DFT results

## Ta(H3SiO4)2(OH)4⁻ (aq), octahedral, singlet, ligand bound by 2 O, protonated at O ×6; ligand, in any protonation state: silicate
B3LYP-D4/C-PCM with no outer waters results
bond length from Ta to the ligand's O: 2.003 Å
shortest bond length from Ta to hydroxide: 1.959 Å
longest bond length from Ta to hydroxide: 2.032 Å